| compound | space group | case | theory | result | lab value |
|---|---|---|---|---|---|
| Fe5GaAl4 | P4/mmm | no spin | r²SCAN | density 6.59 g cm⁻³; cohesive energy (E_coh) 4.06 eV atom⁻¹; density of states at the Fermi energy 1.40 per eV per atom | - |
| ScBr | R-3m | - | r2SCAN+D4 | density 3.98 g cm⁻³; E_hull (compound itself excluded from the hull) 30 meV/atom; density of states at the Fermi energy 0.56 per eV per atom | - |
| Al4Y3 | Immm | - | r²SCAN | density 3.85 g cm⁻³; E_hull (compound itself excluded from the hull) 26 meV/atom; cohesive energy (E_coh) 4.32 eV atom⁻¹; density of states at the Fermi energy 0.48 per eV per atom | - |
| Li2FeGaO4 | P2/m | - | r²SCAN | density 4.72 g cm⁻³; E_hull (compound itself excluded from the hull) 45 meV/atom; cohesive energy (E_coh) 4.75 eV atom⁻¹ | - |
| In8AgLa2 | P4/mmm | - | revTPSS | density 7.80 g cm⁻³; density of states at the Fermi energy 0.39 per eV per atom | - |
| GaIrMgLi | F-43m | - | r²SCAN | density 8.44 g cm⁻³; E_hull (compound itself excluded from the hull) -25 meV/atom; cohesive energy (E_coh) 3.82 eV atom⁻¹; density of states at the Fermi energy 0.32 per eV per atom | - |
| AlGa7P8 | F-43m | - | r2SCAN+rVV10 | density 3.93 g cm⁻³; E_hull (compound itself excluded from the hull) 2 meV/atom; cohesive energy (E_coh) 3.88 eV atom⁻¹ | - |
| Cu18MnSr17P18 | P3m1 | - | r²SCAN | density 4.86 g cm⁻³; E_hull (compound itself excluded from the hull) 24 meV/atom; cohesive energy (E_coh) 3.96 eV atom⁻¹; density of states at the Fermi energy 0.06 per eV per atom | - |
| ZrNd4N5 | I4 | - | r²SCAN | density 7.63 g cm⁻³; E_hull (compound itself excluded from the hull) 12 meV/atom; density of states at the Fermi energy 0.17 per eV per atom | - |
| Sm3AgN | Pm-3m | - | r²SCAN | density 8.06 g cm⁻³; density of states at the Fermi energy 1.18 per eV per atom | - |
| BaAs2O6 | C2/c | - | r²SCAN | density 4.95 g cm⁻³; E_hull (compound itself excluded from the hull) 14 meV/atom; cohesive energy (E_coh) 4.63 eV atom⁻¹ | - |
| AlGaN2 | Pmc21 | - | r²SCAN | density 4.76 g cm⁻³; E_hull (compound itself excluded from the hull) 3 meV/atom; cohesive energy (E_coh) 5.14 eV atom⁻¹ | - |
| InSr | Fdd2 | - | r²SCAN | density 4.88 g cm⁻³; E_hull (compound itself excluded from the hull) -29 meV/atom; cohesive energy (E_coh) 2.66 eV atom⁻¹; density of states at the Fermi energy 0.16 per eV per atom | - |
| Zr6C5 | C2/m | - | r²SCAN | density 6.42 g cm⁻³; cohesive energy (E_coh) 7.49 eV atom⁻¹; density of states at the Fermi energy 0.324 per eV per atom | - |
| Bi2Pb3Te2Se4 | R-3m | - | r2SCAN+rVV10 | density 7.89 g cm⁻³; E_hull (compound itself excluded from the hull) 0 meV/atom; cohesive energy (E_coh) 3.27 eV atom⁻¹ | - |
| Cr2B3 | Cmcm | - | r²SCAN | density 5.63 g cm⁻³; E_hull (compound itself excluded from the hull) 11 meV/atom; cohesive energy (E_coh) 5.48 eV atom⁻¹; density of states at the Fermi energy 0.45 per eV per atom | density = 5.6 g/cm³ (theoretical density) |
| Ruddlesden–Popper Ti2Sr3O7 | I4/mmm | - | r²SCAN | density 5.05 g cm⁻³; E_hull (compound itself excluded from the hull) -2 meV/atom; cohesive energy (E_coh) 6.27 eV atom⁻¹ | - |
| MgPt2Ga2 | P-3m1 | - | r²SCAN | density 10.92 g cm⁻³; E_hull (compound itself excluded from the hull) 6 meV/atom; cohesive energy (E_coh) 4.49 eV atom⁻¹; density of states at the Fermi energy 0.31 per eV per atom | - |
| Hf16CuBa15O48 | I4mm | - | GGA-PBEsol | density 8.30 g cm⁻³; E_hull (compound itself excluded from the hull) 20 meV/atom | - |
| AuMgO2 | Cmmm | - | r²SCAN | density 8.79 g cm⁻³; E_hull (compound itself excluded from the hull) 68 meV/atom; cohesive energy (E_coh) 4.19 eV atom⁻¹; density of states at the Fermi energy 0.12 per eV per atom | - |
| K5BaNbAs4 | Cc | - | r²SCAN | density 3.16 g cm⁻³; E_hull (compound itself excluded from the hull) -45 meV/atom; cohesive energy (E_coh) 3.01 eV atom⁻¹ | - |
| Ba6Al2O8(O2) | I4/m | - | r2SCAN+rVV10 | density 5.55 g cm⁻³; E_hull (compound itself excluded from the hull) 53 meV/atom; cohesive energy (E_coh) 5.65 eV atom⁻¹ | - |
| Sn8Ge7VF48 | Fmmm | - | r2SCAN0 | density 3.52 g cm⁻³; E_hull (compound itself excluded from the hull) 64 meV/atom | - |
| As2Se3 | C2/m | - | r2SCAN+rVV10 | density 5.31 g cm⁻³; E_hull (compound itself excluded from the hull) 14 meV/atom; cohesive energy (E_coh) 2.97 eV atom⁻¹ | As2Se3 (amorphous, glass): density = 4.69 g/cm³; As2Se3 (phase not stated): cohesive energy = 2.93 eV per atom (heats of formation) |
| In2LiS3Br | R-3m | - | r2SCAN+rVV10 | density 4.31 g cm⁻³; E_hull (compound itself excluded from the hull) 33 meV/atom; cohesive energy (E_coh) 3.52 eV atom⁻¹ | - |
| MoTaC | C2/m | - | DFT-LDA | density 12.58 g cm⁻³; E_hull (compound itself excluded from the hull) 50 meV/atom; density of states at the Fermi energy 0.38 per eV per atom | - |
| Sc5Se2 | C2/c | - | r²SCAN | density 4.12 g cm⁻³; E_hull (compound itself excluded from the hull) 78 meV/atom; cohesive energy (E_coh) 4.57 eV atom⁻¹; density of states at the Fermi energy 0.94 per eV per atom | - |
| BiIn7Zn8P8S8 | R3m | - | B3LYP | density 4.32 g cm⁻³; E_hull (compound itself excluded from the hull) 93 meV/atom | - |
| Fe3MnSc2 | R-3m | - | r²SCAN | density 5.79 g cm⁻³; E_hull (compound itself excluded from the hull) 75 meV/atom; cohesive energy (E_coh) 4.30 eV atom⁻¹; density of states at the Fermi energy 0.89 per eV per atom | - |
| Ag16Cu8IrO32P7 | P1 | - | r²SCAN | density 6.39 g cm⁻³; E_hull (compound itself excluded from the hull) 108 meV/atom; cohesive energy (E_coh) 4.23 eV atom⁻¹ | - |
| Sn3Mg2O8 | P63mc | - | r2SCAN+rVV10 | density 5.68 g cm⁻³; E_hull (compound itself excluded from the hull) 70 meV/atom; cohesive energy (E_coh) 5.05 eV atom⁻¹ | - |
| Ir2Ba3LiO9 | P63/mmc | - | r²SCAN | density 7.58 g cm⁻³; E_hull (compound itself excluded from the hull) -36 meV/atom; cohesive energy (E_coh) 5.15 eV atom⁻¹ | - |